Relaxed structures from a DFT study of the ligand transfer F* + Si(CH3)3(NMe2) → NMe2* + SiF(CH3)3, which hands NMe2 to a top Hf atom (originally bonded to 6 F) on HfF4(100)

They can include metastable forms and reference structures, such as a clean host or a free molecule. Learned potentials proposed many of the starting structures, and made any amorphous part.

A slab (C5F128H15Hf32NSi), relaxed in r2SCAN+rVV10 with the first 54 atoms held:
182
Lattice="12.5099 0 0 -3.1301 12.1119 0 0 0 30" pbc="T T F"
F 6.862 3.337 6
F -0.847 4.198 6.009
F -0.958 9.393 6
F 3.844 10.254 6.009
F 12.185 1.041 6.611
F 3.534 3.062 6.595
F 4.365 7.097 6.611
F 8.224 9.118 6.595
F 9.27 5.714 6.898
F 1.45 11.769 6.898
F 7.005 0.626 7.086
F -0.815 6.682 7.086
F 9.272 3.13 7.294
F 1.452 9.186 7.294
Hf 7.364 2.529 7.61
Hf 10.753 4.718 7.566
Hf -0.456 8.585 7.61
Hf 2.933 10.774 7.566
F 1.586 2.205 8.095
F 6.276 8.261 8.095
F 4.196 5.037 8.199
F 8.885 11.093 8.199
F 5.468 2.561 8.308
F 10.158 8.617 8.308
F 11.482 2.902 8.389
F 3.661 8.958 8.389
Hf -0.117 1.059 8.47
Hf 3.429 3.119 8.461
Hf 4.573 7.115 8.47
Hf 8.118 9.175 8.461
F 7.421 4.031 8.985
F -0.319 5.206 9.028
F -0.399 10.087 8.985
F 4.371 11.262 9.028
F 1.973 4.347 9.243
F 6.662 10.404 9.243
F 10.512 0.708 9.254
F 3.602 1.217 9.28
F 8.157 1.512 9.276
F 6.129 6.044 9.302
F 2.691 6.764 9.254
F 8.292 7.274 9.28
F 0.337 7.568 9.277
F -1.691 12.1 9.302
F 9.638 5.04 9.384
F 1.818 11.096 9.384
F 0.243 1.979 10.409
F 4.248 3.604 10.396
Hf 7.881 5.522 10.368
Hf 1.084 5.927 10.354
F 4.932 8.034 10.409
F 8.938 9.661 10.396
Hf 0.06 11.578 10.368
Hf 5.774 11.983 10.354
F 7.149 0.329 11.404
F 8.661 3.904 11.45
F 6.288 4.601 11.423
F 2.78 5.402 11.411
F -0.664 6.351 11.42
F -1.531 10.646 11.407
F 7.472 11.458 11.41
F 4.67 0.398 11.494
F 2.286 0.911 11.523
F 9.421 1.508 11.531
F 0.613 4.201 11.452
F 9.344 6.442 11.521
F 6.976 6.979 11.521
F 1.626 7.575 11.501
F 0.847 9.981 11.472
F 5.297 10.263 11.452
F 0.007 0.389 12.345
Hf 0.913 2.273 12.339
F 2.783 3.073 12.344
Hf 4.381 4.427 12.313
F 4.688 6.448 12.346
Hf 5.606 8.323 12.333
Hf 9.083 10.483 12.303
F 7.473 9.141 12.362
F 11.418 2.573 12.711
F 3.606 8.636 12.7
F 9.852 8.628 12.737
F 5.166 2.574 12.758
Hf 5.958 0.707 13.104
Hf 9.423 2.887 13.125
F 10.346 4.754 13.061
Hf 10.652 6.772 13.129
F -0.269 8.12 13.056
Hf 1.612 8.911 13.12
F 2.507 10.81 13.095
F 7.547 2.079 13.15
F 0.892 3.62 13.933
F 5.669 4.782 13.949
F 5.6 9.663 13.928
F -2.106 10.815 13.919
F 4.512 11.834 13.864
F 3.992 0.504 13.952
F 9.764 1.003 14.021
F 1.611 1.222 14.039
F 8.084 4.247 13.974
F 3.161 4.877 13.951
F -0.237 5.792 13.985
F 8.741 6.597 14.049
F 1.899 7.023 13.999
F 6.287 7.263 14.049
F 0.263 10.196 14.048
F 7.883 10.984 13.953
F -1.693 7.563 15.047
F 2.384 9.226 15.03
Hf 6.13 11.34 15.03
F 6.043 1.344 15.06
F 10.153 3.228 15.056
Hf 1.446 5.266 15.097
Hf 7.132 5.689 15.119
Hf -0.649 11.731 15.083
F 7.067 9.756 15.996
F 8.312 0.788 16.095
F 2.289 3.628 16.068
F 6.764 3.81 16.087
F 4.55 10.508 16.11
F -2.441 12.101 16.132
F -0.176 4.424 16.172
F 8.859 5.2 16.245
F 0.543 6.821 16.202
F -1.083 10.003 16.242
F 1.135 11.257 16.157
F 5.449 5.928 16.337
F 2.904 6.012 16.313
F 10.574 0.038 16.44
F 2.856 1.139 16.427
F 7.529 7.265 16.389
Hf 2.686 10.121 16.948
Hf 6.884 1.962 16.97
Hf 10.446 4.126 16.984
Hf -0.906 8.069 16.988
F 3.779 8.34 17.021
F 4.884 2.42 17.13
F 9.576 8.448 17.134
F 11.496 2.301 17.154
F 0.98 8.987 17.249
F 8.794 2.873 17.28
F 10.879 6.133 17.322
F 6.222 0.022 17.361
Hf 12.021 0.463 17.803
Hf 7.602 8.825 17.816
Hf 2.897 2.67 17.863
Hf 4.15 6.527 17.955
F 8.872 10.589 18.091
F 3.988 4.492 18.165
F 5.895 7.618 18.228
F 1.277 1.239 18.347
H 6.682 4.845 18.311
F 6.372 10.155 18.456
F 1.524 3.796 18.57
F 2.44 6.923 18.68
F 2.833 10.001 18.825
F 6.888 2.085 18.852
F 10.517 4.063 18.862
F -0.929 8.219 18.86
H 7.84 6.021 18.983
C 7.237 5.142 19.202
H 7.917 4.319 19.436
F 11.166 0.716 19.455
F 3.6 1.97 19.478
F 8.217 8.203 19.504
N 4.599 6.29 20.229
H 3.781 8.261 20.301
H 5.552 8.206 20.421
H 3.281 4.636 20.554
H 5.154 3.074 20.653
Si 6.15 5.371 20.699
C 4.631 7.71 20.711
H 2.541 6.232 20.751
C 3.44 5.645 20.925
C 5.7 3.697 21.359
H 6.642 3.183 21.567
H 7.391 7.312 21.661
H 4.55 7.732 21.8
H 3.632 5.6 22
C 7.039 6.342 22.009
H 5.135 3.743 22.291
H 7.92 5.762 22.301
H 6.434 6.484 22.907

A slab (C5F128H15Hf32NSi), relaxed in r2SCAN+rVV10 with the first 54 atoms held:
182
Lattice="12.5099 0 0 -3.1301 12.1119 0 0 0 30" pbc="T T F"
F 6.862 3.337 6
F -0.847 4.198 6.009
F -0.958 9.393 6
F 3.844 10.254 6.009
F 12.185 1.041 6.611
F 3.534 3.062 6.595
F 4.365 7.097 6.611
F 8.224 9.118 6.595
F 9.27 5.714 6.898
F 1.45 11.769 6.898
F 7.005 0.626 7.086
F -0.815 6.682 7.086
F 9.272 3.13 7.294
F 1.452 9.186 7.294
Hf 7.364 2.529 7.61
Hf 10.753 4.718 7.566
Hf -0.456 8.585 7.61
Hf 2.933 10.774 7.566
F 1.586 2.205 8.095
F 6.276 8.261 8.095
F 4.196 5.037 8.199
F 8.885 11.093 8.199
F 5.468 2.561 8.308
F 10.158 8.617 8.308
F 11.482 2.902 8.389
F 3.661 8.958 8.389
Hf -0.117 1.059 8.47
Hf 3.429 3.119 8.461
Hf 4.573 7.115 8.47
Hf 8.118 9.175 8.461
F 7.421 4.031 8.985
F -0.319 5.206 9.028
F -0.399 10.087 8.985
F 4.371 11.262 9.028
F 1.973 4.347 9.243
F 6.662 10.404 9.243
F 10.512 0.708 9.254
F 3.602 1.217 9.28
F 8.157 1.512 9.276
F 6.129 6.044 9.302
F 2.691 6.764 9.254
F 8.292 7.274 9.28
F 0.337 7.568 9.277
F -1.691 12.1 9.302
F 9.638 5.04 9.384
F 1.818 11.096 9.384
F 0.243 1.979 10.409
F 4.248 3.604 10.396
Hf 7.881 5.522 10.368
Hf 1.084 5.927 10.354
F 4.932 8.034 10.409
F 8.938 9.661 10.396
Hf 0.06 11.578 10.368
Hf 5.774 11.983 10.354
F 7.149 0.32 11.401
F 0.612 4.202 11.45
F 6.285 4.603 11.424
F 2.781 5.403 11.414
F -0.664 6.35 11.42
F -1.531 10.647 11.408
F 7.473 11.458 11.406
F 4.67 0.398 11.496
F 2.288 0.915 11.522
F 9.425 1.506 11.533
F 8.657 3.908 11.458
F 9.344 6.444 11.519
F 6.977 6.98 11.521
F 1.625 7.574 11.503
F 0.849 9.983 11.474
F 5.3 10.261 11.452
F 0.009 0.389 12.342
Hf 0.913 2.275 12.338
Hf 4.381 4.427 12.316
Hf 5.606 8.324 12.333
Hf 9.08 10.483 12.301
F 2.782 3.078 12.35
F 4.69 6.448 12.353
F 7.473 9.142 12.367
F 11.418 2.571 12.712
F 3.605 8.634 12.699
F 9.851 8.626 12.735
F 5.163 2.575 12.759
Hf 5.962 0.708 13.101
F 7.546 2.08 13.122
Hf 9.425 2.884 13.129
F 10.341 4.754 13.06
Hf 10.652 6.771 13.125
F -0.267 8.119 13.058
Hf 1.614 8.912 13.124
F 2.51 10.81 13.1
F 0.89 3.625 13.93
F 5.588 9.662 13.927
F -2.113 10.809 13.918
F 7.872 10.997 13.945
F 4.512 11.835 13.872
F 4.001 0.507 13.961
F 9.752 1.011 14.038
F 1.609 1.221 14.034
F 8.085 4.219 14.012
F 5.676 4.779 13.952
F 3.167 4.885 13.963
F -0.24 5.79 13.988
F 8.739 6.583 14.05
F 1.901 7.024 14
F 6.294 7.266 14.049
F 0.265 10.199 14.045
F 6.071 1.365 15.047
F -1.698 7.566 15.037
F 2.378 9.226 15.042
Hf 6.125 11.333 15.04
F 10.176 3.235 15.055
Hf 1.446 5.27 15.1
Hf 7.13 5.691 15.123
Hf -0.655 11.73 15.074
F 7.075 9.732 15.963
F 8.314 0.772 16.121
F 2.281 3.625 16.053
F 6.744 3.852 16.143
F 4.541 10.492 16.123
F -2.449 12.091 16.126
F -0.166 4.427 16.188
F 0.532 6.831 16.191
F -1.073 10.009 16.235
F 1.14 11.27 16.163
F 8.856 5.202 16.261
F 5.442 5.975 16.322
F 10.583 0.019 16.441
F 2.83 1.13 16.412
F 2.868 6.036 16.352
F 7.528 7.252 16.411
Hf 6.881 1.979 16.971
Hf 10.45 4.127 16.985
Hf -0.914 8.075 16.979
Hf 2.672 10.135 16.963
F 4.869 2.37 17.056
F 3.727 8.341 17.095
F 9.571 8.465 17.083
F 11.49 2.295 17.168
F 8.798 2.871 17.268
F 10.88 6.141 17.316
F 0.974 8.984 17.259
F 6.24 0.042 17.393
Hf 12.024 0.452 17.805
Hf 2.914 2.659 17.837
Hf 7.618 8.825 17.801
F 4.031 4.47 18.019
Hf 4.165 6.513 17.975
F 8.911 10.576 18.106
F 1.272 1.251 18.34
F 5.877 7.651 18.253
F 6.422 10.211 18.387
F 1.578 3.805 18.586
F 6.819 2.27 18.833
F 2.516 6.852 18.845
F -0.965 8.243 18.848
F 2.772 10.044 18.846
F 10.5 4.076 18.862
H 6.354 4.901 19.307
F 3.651 1.92 19.418
F 8.244 8.106 19.446
F 11.168 0.692 19.46
H 4.757 9.377 20
H 6.861 6.427 20.08
C 6.188 5.577 20.155
N 4.76 6.021 20.181
H 4.332 3.94 20.27
H 2.901 4.99 20.412
C 3.946 4.866 20.685
H 6.308 8.936 20.737
C 5.23 8.97 20.891
H 2.173 7.93 20.977
H 6.427 5.01 21.056
Si 4.532 7.356 21.455
H 5.043 9.686 21.698
H 4.026 4.789 21.772
C 2.723 7.528 21.828
H 2.24 6.601 22.139
H 2.628 8.241 22.652
H 6.558 6.794 22.796
C 5.481 6.806 22.968
H 5.186 5.834 23.365
H 5.291 7.544 23.753

A slab (C5F128H15Hf32NSi), relaxed in r2SCAN+rVV10 with the first 54 atoms held:
182
Lattice="12.5099 0 0 -3.1301 12.1119 0 0 0 30" pbc="T T F"
F 6.862 3.337 6
F -0.847 4.198 6.009
F -0.958 9.393 6
F 3.844 10.254 6.009
F 12.185 1.041 6.611
F 3.534 3.062 6.595
F 4.365 7.097 6.611
F 8.224 9.118 6.595
F 9.27 5.714 6.898
F 1.45 11.769 6.898
F 7.005 0.626 7.086
F -0.815 6.682 7.086
F 9.272 3.13 7.294
F 1.452 9.186 7.294
Hf 7.364 2.529 7.61
Hf 10.753 4.718 7.566
Hf -0.456 8.585 7.61
Hf 2.933 10.774 7.566
F 1.586 2.205 8.095
F 6.276 8.261 8.095
F 4.196 5.037 8.199
F 8.885 11.093 8.199
F 5.468 2.561 8.308
F 10.158 8.617 8.308
F 11.482 2.902 8.389
F 3.661 8.958 8.389
Hf -0.117 1.059 8.47
Hf 3.429 3.119 8.461
Hf 4.573 7.115 8.47
Hf 8.118 9.175 8.461
F 7.421 4.031 8.985
F -0.319 5.206 9.028
F -0.399 10.087 8.985
F 4.371 11.262 9.028
F 1.973 4.347 9.243
F 6.662 10.404 9.243
F 10.512 0.708 9.254
F 3.602 1.217 9.28
F 8.157 1.512 9.276
F 6.129 6.044 9.302
F 2.691 6.764 9.254
F 8.292 7.274 9.28
F 0.337 7.568 9.277
F -1.691 12.1 9.302
F 9.638 5.04 9.384
F 1.818 11.096 9.384
F 0.243 1.979 10.409
F 4.248 3.604 10.396
Hf 7.881 5.522 10.368
Hf 1.084 5.927 10.354
F 4.932 8.034 10.409
F 8.938 9.661 10.396
Hf 0.06 11.578 10.368
Hf 5.774 11.983 10.354
F 7.149 0.319 11.4
F 0.612 4.202 11.45
F 6.285 4.603 11.424
F 2.781 5.402 11.414
F -0.664 6.35 11.42
F -1.531 10.648 11.408
F 7.473 11.458 11.406
F 4.67 0.397 11.495
F 2.288 0.916 11.522
F 9.426 1.506 11.533
F 8.658 3.908 11.458
F 9.344 6.444 11.519
F 6.977 6.98 11.521
F 1.625 7.574 11.503
F 0.849 9.982 11.474
F 5.3 10.261 11.452
F 0.009 0.388 12.341
Hf 0.913 2.275 12.338
Hf 4.381 4.427 12.316
Hf 5.606 8.324 12.333
Hf 9.08 10.483 12.302
F 2.782 3.078 12.351
F 4.69 6.448 12.353
F 7.473 9.142 12.367
F 11.418 2.571 12.712
F 3.605 8.634 12.699
F 9.851 8.626 12.734
F 5.163 2.574 12.757
Hf 5.962 0.708 13.1
F 7.546 2.079 13.119
Hf 9.425 2.884 13.13
F 10.341 4.754 13.06
Hf 10.652 6.771 13.125
F -0.267 8.119 13.059
Hf 1.614 8.912 13.124
F 2.51 10.81 13.1
F 0.89 3.625 13.931
F 5.588 9.662 13.927
F -2.113 10.809 13.917
F 7.872 10.997 13.945
F 4.511 11.835 13.873
F 4.002 0.508 13.961
F 9.751 1.011 14.038
F 1.609 1.22 14.033
F 8.084 4.218 14.012
F 5.676 4.779 13.951
F 3.168 4.884 13.964
F -0.24 5.79 13.989
F 8.738 6.583 14.048
F 1.901 7.024 14.001
F 6.294 7.267 14.049
F 0.266 10.199 14.045
F 6.073 1.368 15.045
F -1.699 7.565 15.038
F 2.379 9.226 15.043
Hf 6.125 11.333 15.04
F 10.177 3.235 15.054
Hf 1.446 5.27 15.101
Hf 7.13 5.692 15.123
Hf -0.655 11.73 15.074
F 7.075 9.733 15.964
F 8.314 0.772 16.121
F 2.28 3.625 16.056
F 6.743 3.856 16.146
F 4.541 10.49 16.124
F -2.449 12.091 16.125
F -0.166 4.427 16.189
F 0.531 6.832 16.19
F -1.074 10.009 16.234
F 1.14 11.27 16.163
F 8.858 5.202 16.26
F 5.439 5.979 16.318
F 10.582 0.02 16.441
F 2.83 1.13 16.409
F 2.865 6.036 16.356
F 7.529 7.252 16.411
Hf 6.881 1.98 16.97
Hf 10.45 4.127 16.985
Hf -0.915 8.075 16.979
Hf 2.671 10.136 16.965
F 4.87 2.369 17.051
F 3.724 8.342 17.105
F 9.571 8.467 17.084
F 11.489 2.296 17.166
F 8.797 2.871 17.267
F 10.879 6.141 17.316
F 0.973 8.984 17.258
F 6.24 0.044 17.39
Hf 12.024 0.453 17.804
Hf 2.917 2.657 17.837
Hf 7.618 8.826 17.802
F 4.035 4.467 18.016
Hf 4.168 6.51 17.977
F 8.909 10.577 18.106
F 1.272 1.251 18.337
F 5.879 7.65 18.253
F 6.42 10.21 18.388
F 1.586 3.803 18.595
F 6.816 2.273 18.833
F -0.964 8.24 18.849
F 2.758 10.055 18.848
F 10.498 4.076 18.861
F 2.523 6.845 18.857
H 6.376 4.902 19.305
F 3.657 1.903 19.409
F 8.244 8.113 19.448
F 11.173 0.697 19.46
H 4.743 9.365 20.001
H 6.87 6.436 20.073
C 6.206 5.579 20.151
N 4.774 6.011 20.179
H 4.368 3.924 20.267
H 2.925 4.959 20.406
C 3.971 4.847 20.681
H 6.299 8.937 20.735
C 5.221 8.961 20.891
H 2.177 7.918 20.991
H 6.453 5.018 21.054
Si 4.537 7.341 21.456
H 5.028 9.674 21.7
H 4.048 4.771 21.768
C 2.728 7.503 21.834
H 2.246 6.572 22.131
H 2.635 8.203 22.67
H 6.572 6.811 22.793
C 5.494 6.797 22.965
H 5.222 5.815 23.352
H 5.288 7.522 23.757

A slab (C2F127H6Hf32N), relaxed in r2SCAN+rVV10 with the first 54 atoms held:
168
Lattice="12.5099 0 0 -3.1301 12.1119 0 0 0 30" pbc="T T F"
F 6.862 3.337 6
F -0.847 4.198 6.009
F -0.958 9.393 6
F 3.844 10.254 6.009
F 12.185 1.041 6.611
F 3.534 3.062 6.595
F 4.365 7.097 6.611
F 8.224 9.118 6.595
F 9.27 5.714 6.898
F 1.45 11.769 6.898
F 7.005 0.626 7.086
F -0.815 6.682 7.086
F 9.272 3.13 7.294
F 1.452 9.186 7.294
Hf 7.364 2.529 7.61
Hf 10.753 4.718 7.566
Hf -0.456 8.585 7.61
Hf 2.933 10.774 7.566
F 1.586 2.205 8.095
F 6.276 8.261 8.095
F 4.196 5.037 8.199
F 8.885 11.093 8.199
F 5.468 2.561 8.308
F 10.158 8.617 8.308
F 11.482 2.902 8.389
F 3.661 8.958 8.389
Hf -0.117 1.059 8.47
Hf 3.429 3.119 8.461
Hf 4.573 7.115 8.47
Hf 8.118 9.175 8.461
F 7.421 4.031 8.985
F -0.319 5.206 9.028
F -0.399 10.087 8.985
F 4.371 11.262 9.028
F 1.973 4.347 9.243
F 6.662 10.404 9.243
F 10.512 0.708 9.254
F 3.602 1.217 9.28
F 8.157 1.512 9.276
F 6.129 6.044 9.302
F 2.691 6.764 9.254
F 8.292 7.274 9.28
F 0.337 7.568 9.277
F -1.691 12.1 9.302
F 9.638 5.04 9.384
F 1.818 11.096 9.384
F 0.243 1.979 10.409
F 4.248 3.604 10.396
Hf 7.881 5.522 10.368
Hf 1.084 5.927 10.354
F 4.932 8.034 10.409
F 8.938 9.661 10.396
Hf 0.06 11.578 10.368
Hf 5.774 11.983 10.354
F 7.154 0.311 11.409
F 6.285 4.601 11.41
F 2.777 5.399 11.416
F -0.664 6.361 11.409
F -1.534 10.656 11.41
F 7.469 11.457 11.415
F 4.667 0.392 11.498
F 2.29 0.925 11.52
F 9.434 1.51 11.523
F 8.659 3.912 11.465
F 0.611 4.202 11.453
F 9.353 6.445 11.503
F 6.979 6.981 11.518
F 1.622 7.567 11.52
F 0.841 9.974 11.473
F 5.302 10.261 11.456
F 0.006 0.389 12.345
Hf 0.915 2.276 12.336
Hf 4.386 4.429 12.312
F 4.69 6.448 12.341
Hf 5.606 8.326 12.334
Hf 9.075 10.483 12.307
F 2.786 3.085 12.373
F 7.473 9.141 12.367
F 5.168 2.57 12.733
F 11.426 2.57 12.714
F 3.607 8.635 12.708
F 9.858 8.627 12.725
Hf 5.96 0.71 13.108
F 7.553 2.065 13.112
Hf 9.431 2.871 13.13
F 10.341 4.751 13.066
Hf 10.652 6.766 13.112
F -0.264 8.119 13.086
Hf 1.614 8.92 13.131
F 2.505 10.811 13.085
F 0.903 3.62 13.938
F 5.701 4.76 13.915
F -0.214 5.782 13.94
F 5.593 9.66 13.944
F -2.115 10.811 13.917
F 4.483 11.825 13.915
F 4 0.515 13.969
F 9.744 0.986 14.027
F 1.598 1.221 14.036
F 8.095 4.188 14.02
F 3.184 4.924 13.975
F 8.718 6.575 13.995
F 1.923 7.043 14.032
F 6.292 7.268 14.03
F 0.268 10.215 14.046
F 7.871 10.968 13.975
F 6.06 1.412 15.039
F 10.195 3.21 15.048
F -1.742 7.525 15.03
F 2.391 9.254 15.05
Hf 1.441 5.274 15.088
Hf 7.147 5.687 15.096
Hf 6.118 11.324 15.067
Hf -0.669 11.741 15.078
F 2.353 3.672 16.037
F 8.303 0.778 16.126
F 0.476 6.841 16.133
F 7.027 9.753 16.067
F -2.453 12.074 16.144
F 6.753 3.886 16.161
F -0.158 4.432 16.164
F 8.889 5.21 16.219
F 5.413 5.967 16.195
F -1.082 10.002 16.214
F 4.528 10.484 16.164
F 1.098 11.286 16.179
F 2.818 1.161 16.409
F 7.532 7.252 16.379
F 10.569 0.037 16.456
F 2.73 6.082 16.505
Hf 6.884 2.007 16.973
Hf 10.464 4.121 16.977
Hf -0.939 8.074 16.966
Hf 2.635 10.181 16.972
F 11.525 2.291 17.138
F 4.868 2.42 17.084
F 9.566 8.495 17.083
F 3.678 8.373 17.23
F 0.969 8.961 17.223
F 6.208 0.076 17.346
F 8.808 2.887 17.256
F 10.878 6.136 17.328
Hf 12.018 0.456 17.824
Hf 2.905 2.672 17.853
Hf 4.198 6.518 17.909
Hf 7.611 8.74 17.869
F 4.002 4.501 18.144
F 8.779 10.579 18.145
F 6.002 7.358 18.318
F 1.282 1.216 18.362
F 1.482 3.796 18.471
F 6.281 9.935 18.557
F 6.86 2.21 18.836
F 10.555 4.046 18.847
F -0.932 8.224 18.837
F 2.599 10.169 18.851
F 11.125 0.752 19.444
F 3.606 2.016 19.472
F 8.348 8.036 19.452
N 3.494 6.742 19.742
H 4.448 8.65 19.807
H 2.474 4.938 20.135
C 3.885 7.97 20.447
C 2.744 5.865 20.631
H 2.998 8.506 20.793
H 1.821 6.358 20.953
H 4.511 7.719 21.311
H 3.335 5.636 21.524

A slab (C5F128H15Hf32NSi), relaxed in r2SCAN+rVV10 with the first 54 atoms held:
182
Lattice="12.5099 0 0 -3.1301 12.1119 0 0 0 30" pbc="T T F"
F 6.862 3.337 6
F -0.847 4.198 6.009
F -0.958 9.393 6
F 3.844 10.254 6.009
F 12.185 1.041 6.611
F 3.534 3.062 6.595
F 4.365 7.097 6.611
F 8.224 9.118 6.595
F 9.27 5.714 6.898
F 1.45 11.769 6.898
F 7.005 0.626 7.086
F -0.815 6.682 7.086
F 9.272 3.13 7.294
F 1.452 9.186 7.294
Hf 7.364 2.529 7.61
Hf 10.753 4.718 7.566
Hf -0.456 8.585 7.61
Hf 2.933 10.774 7.566
F 1.586 2.205 8.095
F 6.276 8.261 8.095
F 4.196 5.037 8.199
F 8.885 11.093 8.199
F 5.468 2.561 8.308
F 10.158 8.617 8.308
F 11.482 2.902 8.389
F 3.661 8.958 8.389
Hf -0.117 1.059 8.47
Hf 3.429 3.119 8.461
Hf 4.573 7.115 8.47
Hf 8.118 9.175 8.461
F 7.421 4.031 8.985
F -0.319 5.206 9.028
F -0.399 10.087 8.985
F 4.371 11.262 9.028
F 1.973 4.347 9.243
F 6.662 10.404 9.243
F 10.512 0.708 9.254
F 3.602 1.217 9.28
F 8.157 1.512 9.276
F 6.129 6.044 9.302
F 2.691 6.764 9.254
F 8.292 7.274 9.28
F 0.337 7.568 9.277
F -1.691 12.1 9.302
F 9.638 5.04 9.384
F 1.818 11.096 9.384
F 0.243 1.979 10.409
F 4.248 3.604 10.396
Hf 7.881 5.522 10.368
Hf 1.084 5.927 10.354
F 4.932 8.034 10.409
F 8.938 9.661 10.396
Hf 0.06 11.578 10.368
Hf 5.774 11.983 10.354
F 7.148 0.312 11.399
F 6.282 4.602 11.411
F 2.774 5.399 11.419
F -0.655 6.365 11.429
F -1.529 10.654 11.413
F 7.47 11.457 11.416
F 4.662 0.381 11.509
F 2.29 0.924 11.523
F 9.436 1.507 11.524
F 8.653 3.91 11.456
F 0.61 4.201 11.452
F 9.356 6.457 11.497
F 6.978 6.981 11.514
F 1.618 7.568 11.519
F 0.851 9.967 11.46
F 5.297 10.261 11.45
F 0.005 0.392 12.343
Hf 0.913 2.271 12.335
Hf 4.383 4.427 12.313
F 4.689 6.446 12.345
Hf 5.607 8.329 12.334
Hf 9.079 10.485 12.311
F 2.781 3.084 12.376
F 7.478 9.141 12.361
F 5.168 2.568 12.732
F 11.424 2.571 12.707
F 3.604 8.624 12.723
F 9.863 8.633 12.736
F 10.334 4.753 13.034
Hf 5.972 0.71 13.105
F 7.552 2.075 13.089
Hf 9.431 2.876 13.124
Hf 10.639 6.769 13.118
F -0.265 8.114 13.123
Hf 1.608 8.923 13.124
F 2.528 10.808 13.095
F 0.878 3.624 13.933
F 5.693 4.755 13.916
F 5.6 9.671 13.928
F -2.12 10.832 13.927
F 4.517 11.849 13.897
F 4.027 0.545 13.992
F 9.755 1.01 14.044
F 1.599 1.225 14.05
F 8.086 4.185 14.016
F 3.171 4.907 13.986
F -0.264 5.77 13.99
F 8.718 6.565 13.988
F 1.9 7.016 14.019
F 6.31 7.271 14.013
F 0.268 10.264 13.982
F 7.873 10.969 13.97
F 6.111 1.401 15.042
F 10.189 3.247 15.038
F 2.326 9.231 15.049
Hf 1.415 5.266 15.078
Hf 7.142 5.682 15.092
F -1.768 7.524 15.051
Hf 6.137 11.333 15.071
Hf -0.642 11.751 15.087
F 2.305 3.636 16.022
F 5.402 6.038 16.137
F 6.977 9.727 16.058
F 4.504 10.493 16.107
F 8.339 0.767 16.174
F 6.724 3.89 16.168
F -0.148 4.405 16.226
F 8.877 5.208 16.222
F 0.479 6.847 16.152
F -1.035 9.955 16.159
F 1.123 11.256 16.176
F -2.398 12.003 16.215
F 10.638 0.004 16.426
F 2.84 1.135 16.434
F 7.554 7.257 16.36
F 2.722 6.011 16.501
Hf 6.885 1.991 16.976
F 4.872 2.364 17.039
Hf 10.444 4.108 16.988
Hf -0.958 8.072 16.972
Hf 2.661 10.144 16.969
F 11.333 2.233 17.142
F 3.683 8.317 17.052
F 9.566 8.537 17.141
F 8.758 2.918 17.284
F 10.867 6.138 17.329
F 0.968 8.961 17.296
F 6.22 0.043 17.373
Hf 12.076 0.452 17.846
Hf 2.961 2.772 17.821
Hf 4.195 6.504 17.872
Hf 7.538 8.715 17.859
F 1.087 1.812 18.059
F 4.268 4.469 18.083
F 8.498 10.565 18.143
F 6.032 7.181 18.327
F 6.057 9.733 18.524
F 1.88 4.134 18.653
F 6.808 2.191 18.844
H 1.71 6.615 18.789
F 2.773 10.038 18.849
F 10.552 4.072 18.863
F -0.938 8.211 18.861
F -1.969 11.669 19.071
F 3.518 1.782 19.346
F 11.178 0.781 19.474
F 8.281 8.02 19.457
C 2.141 6.959 19.741
N 3.599 6.995 19.679
H 1.738 7.957 19.94
H 0.269 9.987 20.076
H 0.83 11.663 20.271
H 1.786 6.251 20.498
C 0.172 10.894 20.675
Si -1.582 11.45 20.728
H 5.294 7.549 20.769
H 9.881 9.219 20.765
C 4.211 7.523 20.879
H 1.917 1.75 21.103
H 3.857 8.543 21.067
H 8.705 10.485 21.151
C 9.739 10.163 21.292
H 0.222 1.303 21.395
C 1.259 0.984 21.51
H 3.961 6.905 21.749
H 0.517 10.657 21.685
H 9.883 9.978 22.36
H 1.464 0.904 22.582
